Calculated properties

Within r²SCAN+SOC, monoclinic GaHf4Si3Ta4 in P2 is found to have a DOS within ~0.4 eV of E_F of 0.475 states/eV per atom.